Simulation summary

ZrTi2N3 in P-3m1 / DFT-PBE (remark: doubtful: it includes the strain energy of another functional's geometry) / ΔEf -1.70 eV atom⁻¹
BiSbSeTe2 in C2/m / r2SCAN+D3(BJ) / me* 0.10 m₀
ordered Sn0.5Si0.5O2 in Pnc2 / SevenNet-0+D3(BJ) (machine-learned potential) (remark: doubtful: it relaxed to a cell whose proportions differ from the given one's by over 8%) / highest Γ-point phonon frequency of the simulation cell 880.6 cm-1 / enthalpy of mixing ΔH_mix from the Pbcn end members SnO2 and SiO2 109.9 meV atom⁻¹
ZrTiN2 in P4/mmm / PET-MAD-S 1.6 (machine-learned potential) / atomic volume 11.0 Å3/atom